Calculated properties

* AlN, Si replacing N (Si_{N}), charge 0, spin 1/2, about C1 symmetry, nucleus: Al with 3 N at 1.88 to 1.89 Å and 1 Si at 2.25 Å, 2.25 Å from the atom with the most spin: PBEsol on HSE06 geometries e²qQ/h of ²⁷Al 1.99 MHz, net unpaired spin inside the atomic Voronoi polyhedron 0.005 electrons
* alpha-Al2O3 in R-3c, rhombohedral, H–O defect pair (H_{i}–O_{i}), charge 0, spin 1/2, about C1 symmetry, nucleus: Al with 6 O at 1.80 to 2.24 Å, 1.8 Å from the atom with the most spin: DD-PBE0 on HSE06 geometries (remark: this charge is never the stable one) e²qQ/h of ²⁷Al 7.97 MHz, net unpaired spin inside the atomic Voronoi polyhedron -0.006 electrons